DFT results

r²SCAN+rVV10 gives the removal of one surface atom as Ta(g) on initially clean (100) surface of cubic TaN after 5.2 N per nm² were each replaced by 3 Cl (0.77 nm² slab cell) (remark: not checked against measurements; a rebuilt layer, which a real surface needn't reach; an upper bound; r2SCAN+rVV10's magnetism here may be an artefact; the slab may be too thin; the starting surface has a lower form) a minimum removal energy over the sites sampled, any ligands coming from the surface of 9.56 eV. r²SCAN on HSE06 geometries gives Ga on Si's site next to interstitial Cr in diamond cubic Si in Fd-3m (charge 0, spin 5/2, about C3v symmetry, nucleus: Cr with 9 Si at 2.50 to 2.76 Å and 1 Ga at 2.51 Å, part of the defect and with the most spin) an integrated spin magnetization in the atom's Voronoi volume of 3.739 electrons. PBEsol gives migration of the Sn interstitial in Ca1 F2 in Fm3̄m (path: the lowest for long-range travel, charge 0) (remark: depends on the cell's size; not checked against measurements) a migration barrier of 1.05 eV. HISS gives interstitial N in alpha-Al2O3 in R-3c (net spin 0 μB at charge +3 and 1 μB at charge +2) (remark: the same atoms are lower as another defect) a ΔQ (+3/+2) of 4.07 amu^½ Å and a largest atomic displacement between the +3 and +2 charge states of 0.59 Å. RPBE//r²SCAN+rVV10 predicts that the removal of one surface atom as NH3(g) on AlN(101̄0) with one NH₂ on each top Al and one H on each top N, after adsorption of 6.5 HF per nm² (0.93 nm² slab cell) (remark: not checked against measurements; an upper bound) has a minimum removal energy over the sites sampled, any ligands coming from the surface of -0.35 eV. LAK on r²SCAN geometries gives a Zn atom (bonded to 4 O; 3.32 Å from the defect) at interstitial H (charge -1; as H on metal; nearest metals Zn at 1.7 Å, Zn at 1.7 Å, Ga at 2.9 Å, Zn at 3.2 Å and Zn at 3.2 Å) in a-GaZnO (Ga:Zn = 1:5) (remark: such values missed their lab check; a learned potential made the glass; usually not the lowest form at this charge) a nuclear quadrupole coupling constant C_Q of ⁶⁷Zn of 19.3 MHz. HSE06 gives monoclinic ZrO₂, space group P21/c, doped with praseodymium (18.8% of cation sites) and containing 4.69% compensating oxygen vacancies (relaxed lattice parameters and positions (zero stress), one Zr₂₆Pr₆O₆₁ SQS, no configurational averaging) (remark: not checked against measurements) a pseudocubic short-axis length of 5.244 Å, an intermediate pseudo-cubic cell parameter of 5.277 Å and a longest edge of the pseudocubic cell of 5.373 Å. DD-r²SCAN gives a Zr-site vacancy in zircon-type ZrSiO₄ (net spin moment: 1 μB for charge -1, 0 μB for charge -2) (remark: one charge is never the lowest (negative U)) a (2-/-) defect level above the top of the valence band of 2.25 eV and a (2-/-) defect level below the bottom of the conduction band of 5.43 eV.